TiSi in Pnma, $\mathrm{P_{i}}$ diffusion, fastest direction: [010] / PBEsol + harmonic transition-state theory on rescaled r2SCAN geometries and vibrations (remark: not checked against measurements; most of the impurity would be trapped at vacancies, so a measured diffusivity would be lower) / log10 of the diffusion coefficient in m²/s at 100 °C -27.5 / log10 of the diffusion coefficient in m²/s at 400 °C -18.3 / log10 of the diffusion coefficient in m²/s at 800 °C -14.0 / apparent activation energy of the diffusion coefficient at 400 °C 1.54 eV / log₁₀[D₀/(m² s⁻¹)] at 400 °C -6.7